First-principles data

r²SCAN predicts that baria (BaO) [I4_1md] has a formation energy per atom of -2.61 eV atom⁻¹. Experiment gives BaO (rock-salt, Fm-3m) a formation enthalpy of -133.4 kcal/mol (298 K).
r²SCAN gives K2LiYH6 [Fm-3m] a formation energy per atom of -0.36 eV atom⁻¹.